Compound, Space group, System, Method, Remark, Result
ordered Mo0.75W0.25O3, "Cm, no. 8", -2.4% (001) biaxial strain, DFT (r2SCAN), doubtful: two programs disagree under PBEsol, strain normal to the (001) plane 3.864 %
As3Ga2In4Sb3, "P3m1, no. 156", -, Hartree-Fock+SOC, -, volume 30.9 Å³ per atom